With DFT (PBE), we obtain for ordered Ta0.5Nb0.5P [Imm2] a shear modulus (Hill average) of 112.8 GPa, a Young's modulus (Hill average) of 284.3 GPa, a Poisson's ratio (Hill average) of 0.260, a longitudinal speed of sound in a polycrystal of 6.310 km/s, a transverse speed of sound in a polycrystal of 3.592 km/s and an elastic Debye temperature of 472.3 K.